Computed values

[LAK on r²SCAN geometries] amorphous In-Ga oxide (In:Ga = 1:1), Ga atom (bonded to 4 O; 2.72 Å from the defect) at an O vacancy holding one H (charge +1; as H on metal; the missing O was bonded to 1 In and 2 Ga; nearest metals Ga at 1.8 Å, In at 2.0 Å, Ga at 2.7 Å, Ga at 3.0 Å and In at 3.2 Å) (remark: such values missed their lab check; a learned potential made the glass): ⁷¹Ga NMR quadrupolar coupling parameter C_Q = -26.0 MHz
[HISS + one-dimensional multiphonon theory with HSE06 coupling] beta-Si3N4, Zn-on-Si substitution, spin state with total moment 1 μB for defect charge -1 and 0 μB for defect charge -2 (remark: from an extrapolated curve; near or past the s-wave limit, so it only shows fast capture; such values missed their lab check badly, and real capture can be far faster): direct multiphonon hole capture cross-section at room temperature, charge state -2 = 1.9e-15 cm²
[LC-ωPBE-D3(BJ)/SMD//B3LYP-D4] reaction HF + SiF2(OH)(OSiF3) → SiF4 + SiF2(OH)2 in aqueous solution, undissociated solutes at 1 mol L⁻¹ in pure water, no explicit solvent molecules (remark: checked against only a few measurements; the continuum hydrates HF too weakly): reaction free energy at 25 °C = -19.1 kJ/mol
[DLPNO-CCSD(T)/CBS//B3LYP-D4 plus ωB97M-V/SMD solvation] reaction CH3C(O)OOH + SiH(SiH3)(OSiH3)2 → CH3COOH + Si(OH)(SiH3)(OSiH3)2 in aqueous solution, undissociated solutes at 1 mol L⁻¹ in pure water, no explicit solvent molecules (remark: checked against only a few measurements): reaction free energy at 25 °C = -461.1 kJ/mol
[LC-ωPBE-D3(BJ)/SMD//B3LYP-D4] aqueous cleavage of the Si-O bond of Si(OH)2(O⁻)-OSiH3 (a cluster model of SiO2 in an alkali) by HF, 3 additional explicit water molecules, 1 M etchant, associative mechanism (remark: this method missed its lab check): Gibbs energy of activation at 25 °C taken as the largest increase from the reactants or any preceding minimum = 48.4 kJ/mol, log₁₀(k_TST/s⁻¹) per bond (25 °C, [etchant] = 1 M) = 4.3
[rev-vdW-DF2] cluster of 3 Cu atoms on adsorbate-free Si(100) in the p(2×2) buckled-dimer reconstruction, lowest-energy geometry found, no chemical reaction with the support (remark: the same calculation in r2SCAN+rVV10 missed its lab check): −E_form per atom of the adsorbed cluster, relative to isolated adatoms (positive = stable) = 0.24 eV, excess energy per atom relative to the bulk metal = 0.48 eV, per-atom atomization energy of the supported cluster, to free atoms and the bare surface = 3.12 eV
[r²SCAN] rocksalt MgO, Cr-on-Mg substitution, net charge: +1, number of unpaired electrons: 3: isotropic on-site force constant of Cr = 22.7 eV/Å²
[ωB97M-V/SMD//B3LYP-D4] aqueous cleavage of the Al-N bond of Al(OH)2(H2O)-NHAl(OH)2(H2O) (a cluster model of AlN) by NH2OH (by its O), 3 extra explicit H2O, [etchant] = 1 M, incoming ligand coordinates to the metal first (remark: this method missed its lab check; the metal has fewer neighbors than in many solids, so may react far more easily than its film; the metal may hold too few waters; ωB97M-V's barriers on metals are below measured ones; forms with a further bridge, which can be much lower, were left out): Gibbs energy of activation at 25 °C taken as the largest increase from the reactants or any preceding minimum = 55.6 kJ/mol, log₁₀(k_TST/s⁻¹) per bond (25 °C, [etchant] = 1 M) = 3.0
[r²SCAN+rVV10] boron-doped wurtzite Al0.75Sc0.25N (8.33% of cation sites), (0001) epitaxial film, biaxial strain of -3%, alloy modelled by one Al32Sc12B4N48 SQS, spatially uniform P reversal passing through hexagonal BN-like layers (remark: not checked against measurements): polarization switching barrier = 344.3 meV per formula unit, E_reversed − E_initial (dopants fixed in place) = -7.2 meV per formula unit
[r²SCAN with HSE06 band edges] tetragonal MgF2, H at an interstitial site: zero-phonon transition energy for hole capture by the q = -1 defect = 6.66 eV, reorganization energy for hole capture by the q = -1 defect = 3.02 eV, average phonon energy ⟨ħω⟩ for hole trapping at a defect of charge -1 = 49 meV, lower bound on the Huang–Rhys factor S for hole capture in charge state -1 = 62.0, classical activation barrier to radiationless hole capture at a centre of charge -1 = 1.10 eV, FWHM at room temperature of the luminescence from hole capture by a centre of charge -1 = 1.05 eV
[LDA] wurtzite AlN with Gd on 33.3% of the cation sites, stress-free, one quasi-random Al32Gd16N48 cell, single domain (remark: not checked against measurements): elastic constant C11 = 244 GPa, elastic constant C12 = 132 GPa, elastic constant C13 = 124 GPa, elastic constant C33 = 230 GPa, elastic constant C44 = 66 GPa
[r²SCAN ΔSCF on HSE06 geometries] amorphous InGaZnO4 capped with amorphous Al2O3, In atom (bonded to 6 O at 2.07 to 2.36 Å; 2.8 Å from the defect's centre; 0.5 Å into the amorphous Al2O3 from the interface) at an O vacancy with added N (charge +3; spin moment 2 μB; 2.2 Å into the amorphous Al2O3 from the interface) in a stack (remark: atoms' shifts narrowly missed their lab check; one small model of the interface; the mean of any spin-split line; includes a wider rearrangement of the stack; atoms move off their sites): EB(In 3d, with defect) − EB(In 3d, same atom without defect) = 1.18 eV
[B2GP-PLYP-D3(BJ)//ωB97X-D3(BJ)] gas-phase ion-pair formation e⁻ + Zr(MeCp)2(OMe) → Zr(MeCp)2⁺ + OCH3⁻ + e⁻ (remark: not checked against measurements): 0 K thermochemical threshold energy = 8.43 eV
[r²SCAN] monoclinic ZrO2 (P2_1/c, monoclinic), C-on-O substitution complexed with an O vacancy defect, charge state 0, at two O sites coordinated by 3 Zr at 2.05–2.16 Å and 4 Zr at 2.15–2.27 Å, respectively: net atomic charge from Bader analysis for one O atom 5.0 Å from the center of the defect = -1.33 e, net atomic charge from Bader analysis for one Zr atom 5.0 Å from the center of the defect = 2.66 e, net atomic charge from Bader analysis for one O atom 5.1 Å from the center of the defect = -1.35 e
[PBEsol on r²SCAN geometries] clean W(100) surface, one impact of a neutral 8 eV He atom, incident along the normal, on a line that passes 1.08 Å from W at the top and 1.44 Å from W 1.5 Å below the top, slab at 0 K, at the moment of the greatest force on the projectile (remark: not checked against measurements; one trajectory, not a mean): P.E. w.r.t. the resting slab and a non-interacting projectile = 4.23 eV
[HISS] F on O's site in amorphous In-Zn oxide (In:Zn = 1:1), at an O site originally bonded to Zn at 1.87 Å, Zn at 1.95 Å, In at 2.03 Å (remark: a learned potential made the glass; not checked against measurements; one site in one model): (+/-) transition level below the conduction band = -0.17 eV
[HSE] near-interface O vacancy in SiO2/Si3N4, interface 1, depth 4.0 Å into a-SiO2, 2 silicon neighbors (remark: one site in one model): net spin magnetic moment in charge state 0 = 0.00 Bohr magnetons, shortest Si···Si separation across the vacancy, charge state 0 = 2.35 Å
[binary-encounter-Bethe (BEB) theory on Hartree-Fock orbitals with an ωB97M-V threshold] gaseous WOCl4(NHMe2), name: tetrachloro(dimethylamine)oxotungsten (remark: not checked against measurements; Hartree-Fock's electronic state may differ from DFT's): peak value of the total electron ionisation cross-section Q_ion = 24.0 Å², electron energy at which the ionization cross section peaks = 78 eV
[r²SCAN + defect scattering theory] Al5 Mo1 (R-3c, rhombohedral), Mo self-interstitial (remark: not checked against measurements; a host atom left its site as it relaxed; may depend on the cell's size): direction-averaged residual resistivity per atomic percent in the dilute limit = 59.7 μΩ cm per at.%, a-axis residual resistivity per atomic percent in the dilute limit = 62.5 μΩ cm per at.%, c-axis residual resistivity per atomic percent in the dilute limit = 54.1 μΩ cm per at.%
[LAK on r²SCAN geometries] amorphous In-Ga-Zn oxide (In:Ga:Zn = 1:2:1), Ga atom (bonded to 5 O; 2.98 Å from the defect) at interstitial H (charge -1; as a hydroxyl; nearest metals Zn at 2.3 Å, Ga at 2.4 Å, Zn at 2.9 Å, In at 2.9 Å and Ga at 3.0 Å) (remark: such values missed their lab check; a learned potential made the glass; metals trap two of the electrons, and in HSE06 such forms are almost never as stable as charge +1; includes a lasting rearrangement of the glass): ⁷¹Ga NMR quadrupolar coupling parameter C_Q = -11.6 MHz
[LDA] polar orthorhombic (Pca21) Hf0.5Zr0.5O2 with Sc on 6.25% of the cation sites and compensating vacancies on 1.56% of the O sites, (001) film, +1% biaxial strain, Hf15Zr15Sc2O63 SQS cell, single domain, axis 1 = long axis, axis 3 ∥ P (fluorite reference) (remark: not checked against measurements): piezoelectric constant e33 = -1.69 C/m², piezoelectric constant e31 = -1.38 C/m², piezoelectric constant e32 = -1.44 C/m², piezoelectric constant e15 = -0.24 C/m², piezoelectric constant e24 = 0.65 C/m²
[r²SCAN ΔSCF on r²SCAN+rVV10 geometries] bare RuAl(110), C atom (in C6H18N3Sn; bonded to 3 H and N; C-N 1.47 Å) of reacted Sn(NMe2)4 (split into C6H18N3Sn (on Al and Ru) and C2H6N (on Al and Ru)), coverage 1.00 per nm² (remark: not checked against measurements; other products may be lower): work-function-corrected C 1s binding energy shift (adsorbate-free surface Φ added) from C bonded to 3 H and N in tetrakis(dimethylamido)tin(IV) vapour = -1.05 eV, ΔE_initial(C 1s) relative to C bonded to 3 H and N in Sn(NMe₂)₄(g), after adding the work function Φ of the adsorbate-free surface = 1.50 eV, final-state (screening) part of the C 1s shift (relative to C bonded to 3 H and N in gaseous Sn(NMe2)4, after adding the adsorbate-free surface's work function) = -2.55 eV
[r²SCAN-D4//ωB97X-D3(BJ)] gaseous BiI3, name: bismuth triiodide (remark: not checked against measurements; probably a little low, as the bonds to iodine come out too short): vertical EA = 1.75 eV, vertical detachment energy of the anion = 3.45 eV
[r²SCAN+rVV10] perovskite SrTiO3 with 1 Sc for Ti and 1 Nb for Ti in 4 formula units, lowest arrangement found, stress-free, space group P1 (remark: not checked against measurements): average Sr bond length = 2.733 Å, smallest nearest-neighbor distance around Sr = 2.555 Å, ECN of Sr = 10.5, max. Sr displacement from ideal site = 0.10 Å, average Ti bond length = 1.954 Å, smallest nearest-neighbor distance around Ti = 1.892 Å